Compound, Symmetry, System, Method, Remark, Result
the gas-phase dissociation InMe(O2CH) → In(O2CH) + CH3, -, -, r²SCAN-D4//ωB97X-D3(BJ), not checked against measurements, BDE at 0 K 0.72 eV
surface obtained by adsorbing 7.8 HF per nm² on the bare (101) face of anatase TiO2, -, 1.16 nm² supercell, r²SCAN+rVV10, "a rebuilt layer, which a real surface needn't reach; from a provisional projection", "average O-Ti back-bond ICOHP before surface modification (bonds that stay intact, surface O that receives 1 added H) -5.92 eV; ⟨ICOHP⟩ of intact O–Ti backbonds, after modification, surface O with 1 added H -4.06 eV"
the reaction MoH(EtCp)* → MoH* + (EtCp)* on Mo(110), -, -, rev-vdW-DF2, this method missed its lab check; the saddle has no imaginary mode on a rigid slab, activation energy (Ea) relative to the adsorbed reactant state 0.47 eV
gas-phase reaction AsMeCl2 → AsCl2 + Me, -, -, CCSD(T)//PBE0-D3(BJ), -, enthalpy of bond dissociation at 298 K 262.8 kJ mol⁻¹
Sc-doped wurtzite AlN with Sc on 8.33% of cation sites, -, "(0001) layer biaxially strained by +3%, one Al44Sc4N48 quasirandom cell, no configurational averaging", r²SCAN, not checked against measurements, clamped static relative permittivity perpendicular to the c axis 8.78; static k value along c at fixed strain 10.99
polar orthorhombic HfO2 (space group Pca2₁), -, "(011) thin film, +2% biaxial misfit strain, collective polarization reversal with O²⁻ moving across the cation layers, via space group Pbcm", r²SCAN, the same calculation in r2SCAN+rVV10 missed its lab check; real films switch at far lower fields, "forward-switching intrinsic Ec, from the steepest gradient of the energy–polarization path 17.3 MV/cm; backward intrinsic coercive field (maximum-slope estimate from the switching path) 17.3 MV/cm"
gaseous MgMeCl, -, name: chloro(methyl)magnesium, binary-encounter-Bethe (BEB) theory on Hartree-Fock orbitals with an ωB97M-V threshold, not checked against measurements, Maxwellian EII rate coefficient at kT_e = 2 eV 2.5e-16 m³/s; Maxwellian EII rate coefficient at kT_e = 3 eV 2.2e-15 m³/s; Maxwellian EII rate coefficient at kT_e = 5 eV 1.4e-14 m³/s; Maxwellian EII rate coefficient at kT_e = 10 eV 7.1e-14 m³/s
H-covered Ge(111), -, "reaction GeH3(g) + H* → GeH4(g) (abstraction by a radical) at a surface Ge atom, 1.25 nm² supercell", HSE06-D3(BJ)//r²SCAN+rVV10 with a CCSD(T) cluster correction, not checked against measurements, "adsorption energy before reaction (negative if bound) -0.22 eV; reaction energy from separated reactants to separated products -0.58 eV; pre-desorption reaction energy, from separated reactants to adsorbed products -0.77 eV; desorption energy of the gaseous product 0.19 eV"
wurtzite AlN with Lu on 25% of the cation sites, -, "stress-free, one quasi-random Al36Lu12N48 cell", r²SCAN+rVV10, -, average Bader charge of Al 2.49 e; average Bader charge of Lu 1.93 e; average Bader charge of N -2.35 e
tetragonal (P42/nmc) ZrO2 with La on 3.12% of the cation sites and Nb on 3.12% of the cation sites, -, "stress-free, one quasi-random Zr30LaNbO64 cell", HSE06, not checked against measurements, orientationally averaged ε∞ 4.74
gas-phase dissociative ionization e⁻ + Si(OMe)3(OPh) → Si(OMe)3 + OPh⁺ + 2 e⁻, -, -, PBE0-D3(BJ)//ωB97X-D3(BJ), not checked against measurements, minimum energy thermochemically required for the reaction at 0 K 13.05 eV
H at an interstitial site in amorphous In-Ga oxide (In:Ga = 1:5 at. ratio), -, "OH species in charge state +1, O–Ga bond length 1.87 Å, O–In bond length 2.19 Å, nonbonded H···O 1.9 Å to the next O", r²SCAN, a learned potential made the glass; this method's wavenumbers just missed their lab check, harmonic vibrational frequency of the O-H stretch 3499 cm-1; O–H bond length 0.978 Å; Bader charge of H 0.61 e
InP (indium phosphide), -, "V_P, charge +1, atom: In with 3 P at 2.51 Å, 2.9 Å from the defect", HSE06 ΔSCF on r²SCAN geometries, "such values missed their lab check, which had only other elements; one k-point can split like atoms by about 0.3 eV", ΔBE(In 3d) vs. defect-free bulk 0.78 eV
a-InGaZnO4 model prepared by cooling at 270 K/ps, -, "O atom (bonded to 2 In, 1 Ga and 1 Zn; 3.47 Å from the defect) at an O vacancy holding one H (charge +1; as H on metal; the missing O was bonded to 2 In and 2 Ga; nearest metals Ga at 1.9 Å, In at 2.2 Å, Ga at 2.6 Å, In at 2.8 Å and In at 3.5 Å)", LAK on r²SCAN geometries, such values missed their lab check; a learned potential made the glass, ¹⁷O quadrupolar coupling constant C_Q -2.62 MHz
NiSi (nickel silicide), "Pnma, #62", "random substitution of silicon by boron, c = 6.2/100 per lattice site, or 12% relative to Si sites only, static ions, directional average", PBEsol + Kubo-Greenwood, "not checked against measurements; the extrapolation to zero broadening is over 20% unsure; a cell changed shape, which a film might not allow", residual resistivity ρ0 19.3 micro-ohm cm; residual electrical resistivity normalized by defect concentration 3.1 μΩ cm per % of sites
bare C54-TiSi2(001), -, "reaction HfCpCl3 → Hf(C5H5)Cl2* + Cl* (HfCpCl3 = trichloro(cyclopentadienyl)hafnium), 1.57 nm² cell, gas at 10 Pa", transition-state theory on r²SCAN+rVV10, this method missed its lab check on sticking probabilities; an upper limit; includes a rearrangement of the surface; no saddle was found; other bonds change too; the slab has a lower form, "log10 of the site-normalized net reaction rate in s⁻¹ at 150 °C, with competing channels neglected 4.1; log10 of the site-normalized net reaction rate in s⁻¹ at 250 °C, with competing channels neglected 4.1; log10 of the site-normalized net reaction rate in s⁻¹ at 350 °C, with competing channels neglected 4.1; log10 of the site-normalized net reaction rate in s⁻¹ at 450 °C, with competing channels neglected 4.0"
AlN (aluminum nitride), "P63mc, #186", "tellurium on the nitrogen site at the (10-10) inversion domain boundary (IDB*), charge state +1", r²SCAN, -, "Bader charge on Te at the site closest to the fault plane -1.61 e; nearest-neighbor distance of Te on the site nearest the fault plane 2.367 Å; net atomic charge of Te from Bader analysis, far from the fault -1.61 e; shortest bond length of Te in the bulk-like region away from the fault 2.392 Å"
vacancy on an O site in a stack of amorphous Al2O3 with TiN(001) electrodes on both sides, -, "3.8 angstrom from the electrode's outer atomic plane at interface no. 1, inside non-crystalline Al2O3, bonding partners 3 Al, 8.6×10¹³ per square centimetre", LAK, one site in one model; includes a wider rearrangement of the stack; another form of the defect shifts it differently; only its sign was checked against measurements, shift in electron barrier height (positive if the EWF increases) 1.09 eV
SiH3Br(a) → SiH3(a) + Br(a) on the Si-terminated (110) face of Mo5Si3, -, -, r²SCAN+rVV10//rev-vdW-DF2, not checked against measurements, "surface reaction energy ΔE, each adsorbate in its own cell -1.00 eV"
HfO2 in the polar orthorhombic Pca2_1 structure with Y replacing 6.25% of the cations and O vacancies on 1.56% (compensating) and 1.56% (uncompensated) of the O sites, -, "zero stress, single Hf30Y2O62 SQS, lowest-energy unconstrained switching path found, 32 f.u. reversed", HSE06 on r²SCAN+rVV10 geometries, -, calculated Eg (at the transition state) 2.24 eV
β-Ga2O3, C2/m, "Y on Ga's site, charge 0, on the Ga site with 6 O at 1.94 to 2.07 Å", r²SCAN, -, mean Bader charge on the 2 Ga atoms in the higher-valued of 2 groups at 3.3 Å from the defect centre 2.00 e; Ga Bader charge averaged over 2 atoms located 3.4 Å from the center of the defect 1.90 e; Bader charge of one Ga atom 4.5 Å from the defect center 1.99 e
gas-phase dissociation Ga(SiMe3)Cl2⁻ → Ga(SiMe3)Cl⁻ + Cl, -, -, ωB97M-V//ωB97X-D3(BJ), not checked against measurements, dissociation energy D_0 3.75 eV
SiCl_ads → Cl_ads + Si_ads step on the Si-terminated Mo3Si(110) surface, -, -, rev-vdW-DF2, -, "TS Si···Cl distance (bond cleavage) 2.30 Å; absolute value of the transition-state imaginary frequency, frozen slab 51 cm-1; net charge on the adsorbate at the saddle point (Bader partitioning) -0.36 e; E_ZPE(TS) − E_ZPE(IS) -0.02 eV"
intermetallic Al3Sc, "Pm-3m, #221", "ruthenium impurity atoms dissolved, chemical potentials bounded by the elemental phases or spontaneous vacancy formation, competing compounds not considered", RPBE on r²SCAN geometries, the same calculation in r2SCAN missed its lab check, "Q (V_Al mechanism, equilibrium, Al-rich, from the most stable site) 3.19 eV; Q (V_Al mechanism, equilibrium, Sc-rich, from the most stable site) 2.61 eV"